DFT results

Ga<sub>2</sub>Hf<sub>5</sub>N<sub>3</sub> (R-3m) was studied in PET-MAD-S 1.6 (machine-learned potential), where its formation energy equals -1.4 eV per atom.
Rh<sub>2</sub>MnSe<sub>4</sub> (C2/m) was studied in PBEsol, where its formation energy equals -0.4 eV per atom.
Within PBEsol, In<sub>3</sub>B<sub>3</sub>P<sub>2</sub>Sb<sub>3</sub>As (P1) is found to have a formation energy of 0.3 eV per atom.
Within r2SCAN, AgSn (P6/mmm) is found to have a formation energy of 0.2 eV per atom.
Pd<sub>3</sub>Rh (Pmmn) was studied in PBEsol, where its formation energy equals 0.1 eV per atom.
Within r2SCAN, Hg2Zn2S3Te (P4mm) is found to have a formation energy of -0.3 eV per atom.
Within MS-PBEl, MgVSe2 (C2/m) is found to have a formation energy of -1.0 eV per atom.
Within PBEsol+D3(BJ), BaCaBi (P4/nmm) is found to have a formation energy of -0.8 eV per atom.
Within HSE06, HgWO4 (I41/a) is found to have a formation energy of -1.5 eV per atom. Experimentally, HgWO4 (C2/c) has a formation enthalpy of -937 kJ/mol (298 K).
HgSbSe<sub>2</sub>I (C2/m) was studied in HSE06, where its formation energy equals -0.3 eV per atom.
Within SG4, Sn<sub>2</sub>BaRb<sub>2</sub>Se<sub>4</sub> (C2/m) (remark: doubtful: it includes the strain energy of another functional's geometry) is found to have a formation energy of -1.0 eV per atom.
GeTi2C2Sn (I-4m2) was studied in HSE06, where its formation energy equals 0.4 eV per atom.
Within r2SCAN+rVV10, Ta<sub>3</sub>WTe<sub>8</sub> (P-6m2) is found to have a formation energy of -0.3 eV per atom.
Within WC, Pd<sub>4</sub>CeCa<sub>3</sub> (P4/mmm) (remark: doubtful: it includes the strain energy of another functional's geometry) is found to have a formation energy of -0.6 eV per atom.
Within r2SCAN, CsK3S2 (Fmmm) is found to have a formation energy of -1.2 eV per atom.
Within LDA, IrBa<sub>2</sub>O<sub>6</sub> (Fm-3m) (remark: doubtful: it includes the strain energy of another functional's geometry) is found to have a formation energy of -2.1 eV per atom.
HgInGa4Se8 (P-42m) was studied in PBEsol, where its formation energy equals -0.5 eV per atom.
Within PET-MAD-S 1.6 (machine-learned potential), Cd<sub>2</sub>NF (Fd-3m) is found to have a formation energy of -0.6 eV per atom.
ZrK<sub>2</sub>Cs<sub>2</sub>Se<sub>4</sub> (C222) was studied in GAM, where its formation energy equals -1.0 eV per atom.
GaTaZrC (P3m1) was studied in MACE-MPA-0 (machine-learned potential), where its formation energy equals -0.6 eV per atom.
Within HSE06, Mo<sub>2</sub>CaSrO<sub>8</sub> (I-4) (remark: doubtful: it includes the strain energy of another functional's geometry) is found to have a formation energy of -2.6 eV per atom.
AlNi<sub>12</sub>Sb<sub>3</sub> (P4/mmm) was studied in MS-PBEl (remark: doubtful: it includes the strain energy of another functional's geometry), where its formation energy equals -0.2 eV per atom.
Within WC, LaLuP2 (Imma) (remark: doubtful: it includes the strain energy of another functional's geometry) is found to have a formation energy of -1.5 eV per atom.
Fe3As (Pm-3n) was studied in MS-PBEl, where its formation energy equals -0.1 eV per atom.